Computed values

diamond-cubic Ge (Fd-3m), P on Ge's site next to interstitial H, at the measured lattice, charge 0, C3v symmetry by RPBE (remark: the structure may be metastable in r2SCAN) → H-Ge bond distance at the defect in the 64-site cell with one k-point 1.632 Å, mean bond length d_P–Ge from the defect P to its 3 nearest Ge atoms (64-atom host supercell, 1×1×1 k-mesh) 2.385 Å